{"formula": "Pb2HfTiO6", "sg": "Fm-3m", "xc": "r²SCAN", "remark": "doubtful", "me* [m₀]": 0.85}
{"formula": "tetragonal W3MoO12", "sg": "I4mm", "case": "+1.5% biaxial strain in the (100) plane", "xc": "PBEsol", "remark": "doubtful", "me* [m₀]": 0.23}
{"formula": "Li6NBr3", "sg": "I4/m", "case": "-3% uniaxial strain along [100]", "xc": "PBE", "me* [m₀]": 0.35}
{"formula": "H2ZrTeO6", "sg": "R-3", "case": "at 4 GPa", "xc": "r²SCAN", "me* [m₀]": 1.02}
{"formula": "trigonal In2Ga5AlN8", "sg": "P3m1", "xc": "PBE", "me* [m₀]": 0.12}
{"formula": "wurtzite tin carbide", "case": "-0.75% biaxial strain in the (0001) plane", "xc": "optB88-vdW", "me* [m₀]": 0.07}
{"formula": "Janus SnSSe", "sg": "P3m1", "case": "+1.2% uniaxial strain along [11-20]", "xc": "PBE+D3(BJ)", "me* [m₀]": 0.32}
{"formula": "alpha-MgH2", "sg": "P42/mnm", "xc": "PBE", "me* [m₀]": 0.48}
{"formula": "ScInO3", "sg": "R3c", "case": "-1.5% biaxial strain in the (10-10) plane", "xc": "PBEsol", "me* [m₀]": 0.39}
{"formula": "trigonal magnesium orthogermanate", "sg": "P-3m1", "xc": "r2SCAN+D3(BJ)", "me* [m₀]": 0.40}
{"formula": "rhombohedral SrCaO2", "sg": "R-3m", "case": "+2.4% uniaxial strain along [0001], other dimensions held", "xc": "PBEsol", "me* [m₀]": 0.55}
{"formula": "trigonal InGa4AlP6", "sg": "P3m1", "xc": "PBEsol", "me* [m₀]": 0.18}
{"formula": "Ag3AsS3", "sg": "C2/c", "case": "-1% uniaxial strain along [001]", "xc": "mBJ", "me* [m₀]": 1.27}
{"formula": "TiWO5", "sg": "Pmn21", "xc": "PBE", "me* [m₀]": 0.75}
{"formula": "rhombohedral GeSi4C5", "sg": "R3m", "case": "on the lattice of SnSi4C5", "xc": "PBE", "me* [m₀]": 0.37}
{"formula": "monoclinic Ge8SSe3Te4", "sg": "Pm", "case": "+1.6% uniaxial strain along [010]", "xc": "LDA", "me* [m₀]": 0.33}